First-principles data

compound	space group	functional	shear modulus [GPa]	Young's modulus [GPa]
TiFeN	#129	r2SCAN meta-GGA	143	352
weberite-type CrNiAg₂F₇	#74	r2SCAN+U	30	81